{"formula": "gas-phase transition state leading from Rh(CH₂CHCH₂)(CO) and CH₃CH₂I to the oxidative-addition product Rh(CH₂CHCH₂)(C₂H₅)I(CO)", "case": "via the spin-singlet route", "xc": "ωB97X-D3(BJ)", "d(C–I) of the breaking bond [angstrom]": 2.34, "MBO of the breaking C–I bond": 0.70, "incipient Rh–C bond distance [angstrom]": 2.28, "MBO of the forming Rh–C bond": 0.37, "incipient Rh–I bond distance [angstrom]": 2.64, "MBO of the forming Rh–I bond": 0.58}
{"formula": "Hf(NH₂)I₂* → Hf(NH₂)I* + I* on Hf/N-terminated HfN(100)", "xc": "harmonic transition-state theory on optB88-vdW//rev-vdW-DF2", "remark": "the same calculation in rev-vdW-DF2 missed its lab check on barriers; the program warned about an electronic state", "log10 of the reverse rate constant in s⁻¹ at 300 °C, per site at unit coverages": 10.8}
{"formula": "V_O with added Cl near the a-SiO₂/a-InGaZnO₄ interface (model 2)", "case": "d_int = 0.5 Å (in a-InGaZnO₄, from interface #2)", "xc": "HISS", "remark": "one site in one model; the defect moves or rebonds away from this site; a lower structure may be missing; includes a wider rearrangement of the stack; not checked against measurements", "passivation reaction energy at the midgap Fermi level of amorphous InGaZnO₄, chemical potential set by Cl₂ molecules (negative if exothermic) [eV]": -0.62, "passivation reaction energy with HCl as source and 1/2 H₂ as by-product, E_F at mid-gap of amorphous InGaZnO₄ (negative if exothermic) [eV]": 0.40}
{"formula": "Si-Si bond breaking by aqueous HF in the presence of acetic acid for silicon modeled as a Si(OH)₃-SiH₃ cluster", "case": "with 3 extra water molecules treated explicitly, 1 mol L⁻¹ preassembled etchant, via an associative pathway", "xc": "ωB97M-V/SMD//B3LYP-D4", "remark": "this method missed its lab check", "electronic energy of the entrance-channel complex relative to the separated-reactant asymptote [kJ/mol]": -40.4, "electronic energy of the first transition state (Si-F bond formation) relative to the separated reactants [kJ/mol]": -17.9, "E_elec rel. to isolated reactants (INT, adduct) [kJ/mol]": -36.0, "electronic energy of the second transition state relative to the separated reactants (Si-Si breaks and H transfer) [kJ/mol]": 10.3, "E_el(product complex) − E_el(separated reactants) [kJ/mol]": -170.5}
{"formula": "gas-phase ion-pair formation e⁻ + SiEtCl2 → SiCl2⁻ + C2H5⁺ + e⁻", "xc": "B2GP-PLYP-D3(BJ)//ωB97X-D3(BJ)", "remark": "not checked against measurements", "thermochemical threshold E_th(0 K) [eV]": 8.83}
{"formula": "CO adsorbed on Rh(111) precovered with 4.0 I per nm²", "case": "1.01 nm² cell", "xc": "rev-vdW-DF2", "net charge of the adsorbed species by Bader analysis [e]": -0.38, "change in work function due to adsorption [eV]": 0.27, "wavenumber of the stiffest harmonic adsorbate mode [cm⁻¹]": 1698}
{"formula": "gaseous SiF(OMe)", "case": "name: fluoro(methoxo)silicon", "xc": "CCSD(T)//ωB97X-D3(BJ)", "remark": "not checked against measurements", "IP_vert [eV]": 10.20, "adiabatic ionization energy [eV]": 9.54}
{"formula": "D022 Pd₃Ta", "xc": "r2SCAN+SOC + Boltzmann transport", "remark": "the same calculation in r2SCAN missed its lab check", "ρ_ph along the a axis at 673 K [uOhm cm]": 22.0, "phonon-limited electrical resistivity along c at 673 K [uOhm cm]": 31.8, "orientationally averaged phonon-limited resistivity at 673 K [uOhm cm]": 24.5}
{"formula": "(0001) slab in vacuum with 6 cation layers cleaved from bulk wurtzite ZnO (space group P6_3mc)", "case": "2×2 slab model with a 36 Å² cross section, F⁻/H⁺ added to the positive/negative side, 2 per side", "xc": "PBEsol on r2SCAN+rVV10 geometries", "remark": "not checked against measurements; sensitive to the arrangement of H", "vacuum level offset ΔE_vac (positive polar face minus negative polar face) [eV]": 2.14}
{"formula": "Heusler AlTaNi₂", "case": "single-crystalline, (111) top surface, I ∥ [101̄], specularity parameter p = 0 at all surfaces", "xc": "RPBE + a Boltzmann size-effect model", "remark": "not checked against measurements; its bulk resistivity comes from a calculation that missed its lab check; the lattice has imaginary phonons at 295 K in one or more functionals", "resistivity at 295 K for a film thickness of 5 nm [uOhm cm]": 77.1, "resistivity at 295 K for a film thickness of 10 nm [uOhm cm]": 69.0, "resistivity at 295 K for a film thickness of 20 nm [uOhm cm]": 65.3}
{"formula": "the aqueous cleavage of the Si-H bond of Si(SiH3)3-H (a cluster model of silicon) by water", "case": "3 further explicit waters, in pure water, associative path", "xc": "ωB97M-V/SMD//B3LYP-D4", "remark": "this method missed its lab check", "Gibbs free energy barrier at 25 °C (largest rise from the reactants or any preceding minimum) [kJ/mol]": 145.2, "log10 of the pseudo-first-order Eyring rate constant per bond in s⁻¹ at 25 °C in pure water": -12.6}
{"formula": "gas-phase dissociative electron attachment e⁻ + InH(OtBu) → InH + OtBu⁻", "xc": "PBE0-D3(BJ)//ωB97X-D3(BJ)", "remark": "not checked against measurements", "thermochemical threshold E_th(0 K) [eV]": 0.21}
{"formula": "bare (100)-oriented copper surface", "case": "ordered monolayer of the carboxylic acid C13H26O2 (R-COOH → RCOO* + ½ H2, R = dodecyl)", "xc": "BEEF-vdW on rev-vdW-DF2 geometries", "remark": "this kind of calculation missed its lab check", "coverage Γ of lowest E per molecule (tested at 3.94, 4.51 and 5.26) [molecules/nm²]": 4.51}
{"formula": "cyclo[C(CH₂CH₃)(SiCl₂)CHCHCHCH]* → cyclo[C(CH₂CH₃)(SiCl)CHCHCHCH]* + Cl* on the Si-terminated (111) surface of CoSi₂", "xc": "RPBE//rev-vdW-DF2", "remark": "not checked against measurements", "Δ_rE for separately adsorbed species [eV]": -0.13}
{"formula": "monoclinic (P21/c) Hf₀.₅Zr₀.₅O₂ with La on 6.25% and Y on 6.25% of cation sites and compensating vacancies on 3.12% of O sites", "case": "σ = 0, single SQS configuration, Hf₁₄Zr₁₄La₂Y₂O₆₂", "xc": "DFT (LDA)", "remark": "not checked against measurements", "short lattice constant of the pseudocubic cell [angstrom]": 5.109, "middle pseudocubic lattice parameter [angstrom]": 5.196, "largest of the three pseudocubic cell lengths [angstrom]": 5.252}
{"formula": "alpha-alumina", "sg": "No. 167", "case": "Mn atom occupying an Al lattice site (Mn_Al), each chemical potential set to the energy per atom of the pure element", "xc": "DFT-HSE06", "remark": "a hybrid suits this metal reservoir poorly; not checked against measurements", "defect formation enthalpy with the Fermi energy at midgap [eV]": 3.04, "most stable charge state with the Fermi level at midgap [e]": -1, "defect formation energy ΔH_D,q (q = +1, E_F = E_V) [eV]": 0.55, "defect formation energy ΔH_D,q (q = 0, E_F = E_V) [eV]": 3.23, "defect formation energy ΔH_D,q (q = -1, E_F = E_V) [eV]": 7.09}
{"formula": "F on O's site in a stack of amorphous SiO2 between TiN(001) electrodes with 1.7 more O per nm²", "case": "2.0 Å from the electrode's outer plane at interface 1, at a site bonded to 2 Si + 1 Ti, 8.6×10¹³ per cm²", "xc": "DFT-PBEsol", "remark": "one site in one model", "electrons donated by the defect to the electrode (Bader)": -0.46, "q_B(F), the net Bader charge [e]": -0.87}
{"formula": "gas-phase ion-pair formation e⁻ + SnMeCl2 → SnMeCl⁺ + Cl⁻ + e⁻", "xc": "CCSD(T)//ωB97X-D3(BJ)", "remark": "not checked against measurements", "thermochemical threshold E_th(0 K) [eV]": 7.53}
{"formula": "gas-phase reaction RhCp(C2H4)(CO) → RhCp(C2H4) + CO", "xc": "PBE0-D3(BJ)", "remark": "not checked against measurements", "BDE at 298 K [kJ/mol]": 219.6, "reaction entropy at 298 K and 1 bar [J/(mol K)]": 153}
{"formula": "CaTiO₃ in the perovskite structure with 1 La and 1 Ga substituting for Ca and Ti, respectively, per 8 f.u.", "case": "one special quasirandom structure, stress-free, space group P1, pseudo-cubic axes ordered a ≤ b ≤ c", "xc": "PBEsol on r2SCAN+rVV10 geometries", "remark": "not checked against measurements", "average a-axis dynamical effective charge of oxygen [e]": -3.00, "mean Born charge of oxygen in the b direction [e]": -3.00, "⟨Z*_cc⟩ of O [e]": -3.00}
{"formula": "the aqueous cleavage of the Si-Ge bond of Si(GeH3)F2-GeH3 (a cluster model of SiGe) by HF2⁻", "case": "3 further explicit waters, etchant at 1 mol/L, associative path", "xc": "PBE0-D3(BJ)/SMD//B3LYP-D4", "remark": "this method missed its lab check", "TS4 Gibbs energy ΔG referenced to the separate reactants at 25 °C (transfer of hydrogen) [kJ/mol]": 14.2, "free energy of the product complex with respect to the isolated reactants at 25 °C [kJ/mol]": -96.4}
{"formula": "interstitial H in amorphous In-Ga-Zn-O with an In:Ga:Zn atomic ratio of 5:1:6", "case": "simulation cell of 162 atoms, sample ID 3", "xc": "DFT-r2SCAN", "remark": "a learned potential made the glass; the activation energy is too high, to judge by measurements", "long-range migration barrier from the lowest-energy site, charge state +1 [eV]": 1.36}
{"formula": "4H-silicon carbide", "sg": "No. 186", "case": "carbon divacancy (V_C–V_C), both on k sites of C, spin moment 0 μB in charge state 0 and 1 μB in charge state -1", "xc": "DD-r2SCAN", "remark": "such values missed their lab check", "ΔE_rel at q = 0, initial geometry q = -1 [eV]": 0.49, "Huang–Rhys factor for lattice relaxation after the charge-state change -1 → 0, evaluated in charge state 0": 12, "energy of the effective phonon mode at charge 0, 1D configuration coordinate for the 0/-1 transition [meV]": 36, "ΔE_rel at q = -1, initial geometry q = 0 [eV]": 0.44, "Huang–Rhys factor for lattice relaxation after the charge-state change 0 → -1, evaluated in charge state -1": 11, "energy of the effective phonon mode at charge -1, 1D configuration coordinate for the 0/-1 transition [meV]": 36}
{"formula": "low-cristobalite SiO₂ (101) facet terminated by single silanols at 4.9/nm²", "case": "O atom (in C9H17N2O3Zr; bonded to C and O; accepting an H bond from O) of the adsorbed product of the step O-Zr(C5H5)(NMe2)2* + O3 → O-Zr(C5H5)(NMe2)(NMeCH2-OOOH)* (earlier: ZrCp(NMe2)3 binds at O-H and loses NMe2 as HNMe2), surface coverage 0.61 nm⁻²", "xc": "HSE06 ΔSCF on r2SCAN+rVV10 geometries", "remark": "its lab check passed, but had no case like this; the product may have lower forms; less sure, as electrons probably drifted into a level that the hole pulls down", "O 1s XPS peak position on a binding-energy scale zeroed at the adsorbate-free surface's vacuum level and calibrated with one measured line [eV]": 539.11, "O 1s binding energy shift relative to the substrate peak [eV]": 1.16}
{"formula": "aqueous half-reaction [MoOCl2(H2O)3] + e⁻ ⇌ [MoCl2(OH)2(H2O)2]⁻", "xc": "PBE0-D3(BJ)/SMD//B3LYP-D4 with 12 explicit outer waters", "remark": "the method's mean absolute error on like measurements is 0.19 V", "standard reduction potential on the SHE scale [V]": -0.15}
{"formula": "the reaction Ti(CH3CH(CH3)O)(CH3C(CH3)O)* → Ti(CH3CH(CH3)O)* + CH3C(CH3)O* on Al-terminated Al3Ti(110)", "xc": "harmonic transition-state theory on rev-vdW-DF2", "remark": "this method missed its lab check on barriers; the program warned about an electronic state; the saddle has no imaginary mode on a rigid slab", "base-10 logarithm of the forward reaction rate constant in s⁻¹ at 200 °C": -1.7, "base-10 logarithm of the forward reaction rate constant in s⁻¹ at 300 °C": 0.9, "base-10 logarithm of the forward reaction rate constant in s⁻¹ at 400 °C": 2.6}
{"formula": "wurtzite gallium nitride", "case": "vacancy-O pair (V_N–O_N), most favourable atomic arrangement for each defect charge", "xc": "DFT-r2SCAN", "remark": "not checked against measurements", "minimum principal component of the elastic dipole tensor for q = 0 (positive = expansive) [eV]": -8.7, "intermediate eigenvalue of the elastic dipole tensor in charge state 0 (positive for lattice expansion) [eV]": -6.3, "P_1 in the 0 charge state (elastic dipole principal values ordered P_1 ≥ P_2 ≥ P_3, positive for dilatation of the crystal) [eV]": 9.5}
{"formula": "gaseous Mo(NCMe)⁻", "case": "sextet, anion of: (acetonitrile)molybdenum", "xc": "ωB97X-D3(BJ)", "remark": "a ground state's spin is unsure", "Hirshfeld atomic charge of Mo [e]": -0.36, "Hirshfeld charge on the acetonitrile ligand [e]": -0.64, "net Hirshfeld spin population at the Mo site": 4.88, "Hirshfeld spin population on the acetonitrile ligand": 0.12}
{"formula": "the aqueous cleavage of the Si-H bond of Si(OH)3-H by HF2⁻", "case": "3 further explicit waters, etchant at 1 mol/L, associative path", "xc": "ωB97M-V/C-PCM//B3LYP-D4", "remark": "this method missed its lab check", "Gibbs free energy barrier at 25 °C (largest rise from the reactants or any preceding minimum) [kJ/mol]": 57.6, "log10 of the Eyring rate constant per bond (s⁻¹) at 25 °C and 1 M etchant": 2.7}
{"formula": "a-Si₃N₄ with 4.3 NH₂/nm² and 4.3 NH/nm²", "case": "RuO4 adsorbed on a full inhibitor layer of pivalic acid (bound by tBuCOOH + NH2* → C5H9O2* + NH3; 3.4 per nm²), less one molecule per cell,, 1.16 nm² periodic slab model", "xc": "optB88-vdW//r2SCAN+rVV10", "remark": "not checked against measurements; one patch of a glass that a learned potential made; the slab has a lower form", "adsorption energy of the intact molecule, negative when bound [eV]": -0.82}
{"formula": "gaseous CO", "xc": "PBE0-D3(BJ)", "d(C-O) [angstrom]": 1.12}
{"formula": "gaseous trimethyl(trimethylphosphine)gold (AuMe3(PMe3))", "case": "Au atom (bonded to 3 C and P), free molecule", "xc": "r2SCAN+rVV10", "min. Au-C bond distance [angstrom]": 2.07, "Au-C bond length (max) [angstrom]": 2.12, "interatomic distance between bonded Au and P atoms [angstrom]": 2.32}